Within r2SCAN+rVV10, a substrate-free HfO₂ film 6 cation layers thick, cut parallel to the (001) plane of the non-polar Pbcn crystal (Miller indices referred to a 4.9 × 5.7 × 5.2 Å cell, 2 H₂O adsorbed per 28 Å² surface cell on each side) (remark: not checked against measurements) is found to have a tensile surface stress along the 4.90 Å in-plane lattice vector (compression negative) of -0.08 N/m, a surface stress in the in-plane direction orthogonal to the 4.90 Å edge of the surface cell (positive values tensile) of 0.02 N/m and an absolute off-diagonal component of the surface stress tensor, with one axis along the 4.90 Å cell edge of 0.00 N/m.